Computed values

(101) face of α-cristobalite (SiO2) bearing 4.9 single silanols (≡Si–OH) per square nanometre, reaction O-H* + GaCl3 → O-GaCl2* + HCl (first ligand exchange), cell area 1.63 nm²; r²SCAN+rVV10; ΔZPE‡ relative to the adsorbed pre-reaction complex -0.13 eV; zero-point energy correction to the transition-state energy relative to the separated reactants -0.09 eV; zero-point correction to the adsorption energy of the unreacted molecule 0.03 eV; ZPE(separated products) − ZPE(separated reactants) -0.09 eV